DFT results

formula & symmetry & system & functional & remark & result \\
\hline
FeSmC$_2$ & Amm2 & - & DFT-r2SCAN & - & formation energy per atom -0.25 eV per atom \\
Sn$_2$BeMgAs$_4$ & I$\bar{4}$ & arsenic vacancy (VAs) & DD-RSH-CAM & - & ε(+/0) − E$_v$ 0.26 eV; E$_c$ − ε(+/0) 1.07 eV; ε(0/-) − E$_v$ 0.57 eV; E$_c$ − ε(0/-) 0.76 eV \\
In$_2$GeSe & I$\bar{4}$2d & selenium-on-indium antisite defect (SeIn) & DFT-HSE06 & - & ε(+/0) − E$_v$ 0.02 eV; E$_c$ − ε(+/0) 0.47 eV; ε(0/-) − E$_v$ 0.47 eV; E$_c$ − ε(0/-) 0.02 eV \\
NpCeBa$_2$O$_6$ & Fm$\bar{3}$m & - & DFT-r2SCAN & - & magnetization M 0.30 μB per atom \\
YScO$_3$(001) [Pnma]/ZnAs(010) [Pbca] heterointerface & - & - & r²SCAN+rVV10 with HSE06 band edges & - & valence band discontinuity ΔE$_v$ (positive if higher in YScO$_3$) -3.13 eV; conduction band discontinuity ΔE$_c$ (positive if higher in YScO$_3$) 2.26 eV \\
cubic spinel germanium nitride & - & native germanium interstitial ($\mathrm{Ge_{i}}$) & r²SCAN with HSE06 band edges & further charges may be stable & E$_c$ − ε(2+/0) 0.63 eV \\
InPt$_2$La & R$\bar{3}$m & - & DFT-r2SCAN & - & platinum electric field gradient (V$_{zz}$) 20.7 ×10²¹ V/m²; asymmetry parameter of the electric field gradient at Pt 0.00 \\
α-SnSe & Pnma & - & r²SCAN+SOC & The undoped crystal's own electrons and holes change the coefficient by 10 μV/K or more up to 10¹⁸ per cm³ at 900 K, and the second set's often at heavier doping and lower temperature too. Those values hang on the gap, and on giving electrons and holes the same relaxation time. r2SCAN usually makes a gap too narrow. HSE06 gives these bands a gap of 1.01 eV & intrinsic Seebeck coefficient along the b axis at 900 K -4 uV/K \\